Calculations on C4H12Ge in Pnma (on the lattice of C4H12Si) with r2SCAN+D3(BJ) yield a theoretical band gap E_g of 6.0 eV.